Q: What does optB88-vdW//rev-vdW-DF2 give for H2 adsorbed on Ru(0001) precovered with 2.0 tmm per nm² (1.02 nm² cell, tmm: trimethylenemethane) (remark: the same calculation in rev-vdW-DF2 missed its lab check on clean surfaces; it may split as it lands)?
A: The change in E_ads with respect to the pristine surface (positive = less strongly bound) is 0.09 eV.

Q: What does RPBE//rev-vdW-DF2 give for Al(N(CH3)3) adsorbed on Rh(111) precovered with 9.9 AlCl per nm² (1.01 nm² cell) (remark: the same calculation in rev-vdW-DF2 missed its lab check on clean surfaces; an adsorbed state may be short-lived; it binds differently on the clean surface)?
A: The change in E_ads with respect to the pristine surface (positive = less strongly bound) is 2.70 eV.

Q: What does optB88-vdW//rev-vdW-DF2 give for the oxygen adatom on the (110) face of molybdenum with a pre-existing C5H5 adlayer of 1.7 rings per nm² (1.75 nm² cell) (remark: the same calculation in rev-vdW-DF2 missed its lab check on clean surfaces; the clean surface's cell may differ in width)?
A: The change in E_ads with respect to the pristine surface (positive = less strongly bound) is 0.00 eV.

Q: What does optB88-vdW//rev-vdW-DF2 give for HCOO adsorbed on Ir(111) precovered with 1.9 (MeCp) per nm² (1.61 nm² cell) (remark: the same calculation in rev-vdW-DF2 missed its lab check on clean surfaces; the clean surface's cell may differ in width)?
A: The change in E_ads with respect to the pristine surface (positive = less strongly bound) is 0.01 eV.